Computed values

Cs3Tb2DyS6 (C2/m) was studied in r²SCAN+rVV10, where its energy spacing of the two uppermost valence bands equals 0.00 eV.